Simulation summary

With transition-state theory on HSE06-D3(BJ)//r²SCAN+rVV10, we obtain for the reaction SiH4(g) + H* → SiH3* + H2(g) (exchange with a surface group; the molecule's Si atom gives one of its own H atoms to the leaving group, and takes the surface's) at a surface Si atom at a step's edge on H-saturated 4H-SiC(000-1) with single-bilayer steps (2.62 nm² surface cell) (remark: not checked against measurements) a log10 of the number of barrier crossings per second per free site from the gas at 1 Torr, 1100 °C of -2.0, a log10 of the number of barrier crossings per second per free site from the gas at 1 Torr, 1350 °C of -0.7 and a log10 of the number of barrier crossings per second per free site from the gas at 1 Torr, 1600 °C of 0.2.
Calculations on the etch step O2(g) → O (on 1 Ir) + O (on 3 Ir) (O2 breaking its O-O bond) on bare Ir(111) (1.02 nm² cell) with rev-vdW-DF2//r²SCAN+rVV10 (remark: not checked against measurements; its electronic state is in doubt) yield a reaction energy ΔE_r from the isolated reactants to the product of -2.52 eV.
Calculations on Hg on C's site in C [Fd-3m] (net spin 3 μB at charge +1 and 2 μB at charge 0) with r2SCAN (remark: the spin is unsure; such values missed their lab check) yield a Franck–Condon energy E_FC in final charge state +1, from the ground-state geometry of initial charge state 0 of 0.17 eV, a Huang–Rhys factor in charge state +1, starting from the geometry of charge state 0 of 4.5, an accepting-mode phonon energy ħΩ for charge state +1, along the +1/0 configuration coordinate of 36 meV, a Franck–Condon energy E_FC in final charge state 0, from the ground-state geometry of initial charge state +1 of 0.12 eV, a Huang–Rhys factor in charge state 0, starting from the geometry of charge state +1 of 3.6 and an accepting-mode phonon energy ħΩ for charge state 0, along the +1/0 configuration coordinate of 34 meV.
With HSE06, we obtain for a vacancy of Hf next to a vacancy of O in HfO2 [Pca21] (in its lowest form at each charge) (remark: not checked against measurements) a min eig(P_ij), elastic dipole tensor, q = -2, E_F − E_VBM = 0 (positive for expansion) of 2.3 eV, a second-largest principal value of the elastic dipole tensor P_ij at q = -2 with the Fermi level at the valence band edge (positive sign for expansion) of 8.5 eV and a P_1 in the -2 charge state for E_F = E_v (elastic dipole principal values ordered P_1 ≥ P_2 ≥ P_3, positive for dilatation of the crystal) of 15.5 eV.
With scalar-relativistic r²SCAN, we obtain for an isolated pair of neutral Ca and W atoms (lowest electronic state found) an energy of the second-lowest electron configuration found relative to the lowest at r = 1.6 Å of 0.69 eV, an energy of the second-lowest electron configuration found relative to the lowest at r = 1.8 Å of 0.33 eV, an energy of the second-lowest electron configuration found relative to the lowest at r = 2 Å of 0.25 eV, an energy of the second-lowest electron configuration found relative to the lowest at r = 2.2 Å of 0.41 eV, an energy of the second-lowest electron configuration found relative to the lowest at r = 2.4 Å of 0.08 eV and an energy of the second-lowest electron configuration found relative to the lowest at r = 2.6 Å of 0.51 eV.
With ωB97M-V/SMD//B3LYP-D4, we obtain for the oxidation of the Si-Si linkage in Si(SiH₃)F₂-SiH₃ (a molecular model of silicon) in aqueous media with Cl₂ as the oxidant (3 extra explicit H2O, [etchant] = 1 M, multistep oxidation pathway) (remark: this method missed its lab check; the change with temperature is unreliable) a ΔG‡(80 °C, largest rise from reactants or any earlier minimum) of 76.9 kJ/mol and a log10 of the per-bond transition state theory rate in s⁻¹ at 80 °C in 1 M etchant of 1.5.
With r2SCAN, we obtain for the recoil ejection of SiCl3 from the surface of clean Si(100)-p(2×2) buckled-dimer surface after addition of 10.2 Cl atoms per nm² (recoil group: whole SiCl₃, direction: outward normal, surface attachment: 1 Si-Si bond, depth of group's Si below highest atom: 1.03 Å, cell: 1.18 nm², temperature: 0 K) a length of its Si-Si bond to the surface (before the kick) of 2.38 Å, a mean Si-Cl bond length within the group (before the kick) of 2.04 Å and a pre-recoil total Bader charge of the fragment of -0.08 e.
With r²SCAN+rVV10, we obtain for the reaction Al-N + HF → Al-F + H-N of one molecule with one Al-N bond in glassy AlN (min. found across such bonds) (remark: this method missed its lab check on reaction energies; a learned potential made the glass; the search is unsure in glasses with a metal; the attacked bond doesn't fully break) a net reaction energy E_rxn (reference: molecule in vacuum and empty glass matrix, negative values favorable) of -2.73 eV.
With HSE06 on r²SCAN geometries, we obtain for an In atom (with a share of the trapped electrons; neighbours O at 2.11, 2.11, 2.13 and 2.28 Å; nearest metal In at 3.11 Å; 2.1 Å from the defect) at an O vacancy (charge 0; the missing O was bonded to 2 In, 1 Ga and 1 Zn; nearest metals In at 1.9 Å, Zn at 2.0 Å, Ga at 2.0 Å, In at 2.1 Å and Zn at 3.3 Å) in non-crystalline InGaZnO₄ (remark: such values missed their lab check, which had only other elements; a learned potential made the glass) a ¹¹⁵In quadrupole coupling C_Q (eQV_zz/h) of -222 MHz and an EFG tensor asymmetry of 0.10.
Calculations on Ti(N(CH3)2)Cp adsorbed on N/Ti-terminated TiN(100) with rev-vdW-DF2 (remark: this method missed its lab check) yield a formation energy ΔE_f with respect to solid titanium and gaseous CH₄, NH₃ and H₂ of 4.90 eV.
Calculations on the cyclo[CH(SiH₂)CHCHCHCH](a) → Cp(a) + SiH₂(a) step on a CoSi(100) slab with mixed Co–Si termination with harmonic transition-state theory on r²SCAN+rVV10//rev-vdW-DF2 (remark: the same calculation in rev-vdW-DF2 missed its lab check on barriers; the slab's lower magnetic state isn't used) yield a log10(k_f/s⁻¹) at 200 °C of 4.7, a log10(k_f/s⁻¹) at 300 °C of 6.3, a log10(k_f/s⁻¹) at 400 °C of 7.5 and a base-10 logarithm of the per-site reverse rate constant in s⁻¹ at 300 °C and unit coverages of 8.5.
Calculations on a surface Al atom (bonded to 3 O, and to Cl of the adsorbate; 0.2 Å above the adsorbate-free surface's top heavy atom; one of 2 alike) beside intact adsorbed Si2Cl6 on pristine α-Al₂O₃(0001) (θ = 0.73 nm⁻²) with PBEsol ΔSCF on r²SCAN+rVV10 geometries (remark: its lab check passed, but had no case like this; its calibration, in a metal, may not carry over; at best metastable, as a reacted form is lower) yield an Al 2p3/2 BE (vs. E_vac of the adsorbate-free surface, one-point calibration to experiment) of 78.68 eV.